Task: estimate the PBEsol result for the band of the umbrella of SiH3 bonded to Si (one mode per cell) at the reacting site after the step Si2H6(g) → Si2H5* + H* (at an adatom and the nearest rest atom (bare Si and bare Si)) on clean Si(111)-2×2 with adatoms (in-plane cell area of 1.5 nm²) (remark: not checked against measurements; the product may have lower forms).
Answer: infrared intensity (per cell, field normal to the surface) 15 km/mol